SevenNet-l3i5 (machine-learned potential) predicts that Rb4I3BrF4 (Amm2) has a K0 of 17 GPa. HSE06 gives GaCuHf2 (Fm-3m) a K0 of 131 GPa.